When Li and Al co-doped wurtzite ZnO (25% and 25% of cation sites, respectively) (0 GPa, one Zn24Li12Al12O48 quasirandom supercell, spatially uniform +P to −P switching through P6_3/mmc) is calculated with r2SCAN+rVV10, the average relative displacement of anions and cations on polarization reversal is 1.175 Å and the Z* of an anion averaged over its travel is -1.98 e.
When strontium-doped ZrO2 in the polar Pca2_1 phase, Sr on 6.25% of cation sites with compensating V_O on 3.12% of O sites (-2% biaxially strained (001) film, disorder represented by a single Zr30Sr2O62 SQS, concerted polarization flip via Pbcm as the oxygens pass between cations from one side of their plane to the other) is calculated with r2SCAN+rVV10, the average relative displacement of anions and cations on polarization reversal is 0.670 Å and the Z* of an anion averaged over its travel is -1.94 e.
When Al,Y-codoped polar orthorhombic (Pca2_1) HfO2 with Al on 3.12% and Y on 3.12% of the cation sites and compensating vacancies on 1.56% of the O sites (no applied stress, one quasirandom Hf30AlYO63 supercell, single-domain homogeneous reversal, Pbcm-mediated, O crossing from one side of the cation planes to the other) is calculated with r2SCAN+rVV10, the average relative displacement of anions and cations on polarization reversal is 0.734 Å and the Z* of an anion averaged over its travel is -2.02 e.
When Ca,Ta-codoped polar orthorhombic HfO2 (Pca2₁) with 6.25% Ca and 12.5% Ta on the cation sites (zero stress, one Hf26Ta4Ca2O64 SQS supercell, coherent switching path through the t-phase) is calculated with r2SCAN+rVV10, the average relative displacement of anions and cations on polarization reversal is 0.568 Å and the Z* of an anion averaged over its travel is -1.94 e.
We ran r2SCAN+rVV10 on Al,Gd-codoped polar orthorhombic (Pca2_1) Hf0.5Zr0.5O2 with Al on 3.12% and Gd on 3.12% of the cation sites and compensating vacancies on 1.56% of the O sites (zero stress, one Hf15Zr15AlGdO63 SQS supercell, coherent switching path through the t-phase) and found that its average relative displacement of anions and cations on polarization reversal is 0.518 Å and its Z* of an anion averaged over its travel is -1.95 e.
When Ca,W-codoped polar orthorhombic HfO2 (Pca2₁) with 3.12% Ca and 3.12% W on the cation sites (all stresses relaxed to zero, one SQS model Hf30CaWO64, homogeneous (not domain-wall) switching with polar and spacer layers swapped) is calculated with r2SCAN+rVV10, the average relative displacement of anions and cations on polarization reversal is 0.568 Å and the Z* of an anion averaged over its travel is -1.95 e.
We ran r2SCAN+rVV10 on wurtzite Zn0.67Mg0.33O with Zr on 4.17% of the cation sites and compensating vacancies on 4.17% of the cation sites (stress-free, one quasi-random Zn28Mg16Zr2O48 cell, uniform polarization reversal through the layered hexagonal structure) and found that its average relative displacement of anions and cations on polarization reversal is 0.962 Å and its Z* of an anion averaged over its travel is -1.99 e.
When Mg and Ta co-doped wurtzite AlN (25% and 12.5% of cation sites, respectively) (Al30Mg12Ta6N48 SQS (one configuration), (0001) film strained biaxially by -3%, homogeneous +P to -P or reverse switching through the layered hexagonal structure) is calculated with r2SCAN+rVV10, the average relative displacement of anions and cations on polarization reversal is 1.293 Å and the Z* of an anion averaged over its travel is -2.92 e.
When Sn-alloyed polar Pca2₁ ZrO2 with Sn on 6.25% of cation sites (ε = 0% (biaxial), (111) film, Zr30Sn2O64 SQS supercell, uniform P reversal, spacer and polar layers trading places) is calculated with r2SCAN+rVV10, the average relative displacement of anions and cations on polarization reversal is 0.559 Å and the Z* of an anion averaged over its travel is -1.95 e.
We ran r2SCAN+rVV10 on polar orthorhombic (Pca21) Hf0.75Zr0.25O2 with Ga on 12.5% of the cation sites and compensating vacancies on 3.12% of the O sites (stress-free, one quasi-random Hf21Zr7Ga4O62 cell, uniform polarization reversal with the polar and spacer layers swapping roles) and found that its average relative displacement of anions and cations on polarization reversal is 0.444 Å and its Z* of an anion averaged over its travel is -1.95 e.
When Ce-alloyed polar Pca2₁ ZrO2 with Ce on 6.25% of cation sites (film orientation (111), biaxial strain +1%, one Zr30Ce2O64 SQS, switching path: uniform, via tetragonal) is calculated with r2SCAN+rVV10, the average relative displacement of anions and cations on polarization reversal is 0.536 Å and the Z* of an anion averaged over its travel is -1.96 e.
When Li and Si co-doped wurtzite AlN (8.33% and 16.7% of cation sites, respectively) (0 GPa, one Al36Si8Li4N48 quasirandom supercell, spatially uniform +P to −P switching through P6_3/mmc) is calculated with r2SCAN+rVV10, the average relative displacement of anions and cations on polarization reversal is 1.184 Å and the Z* of an anion averaged over its travel is -2.99 e.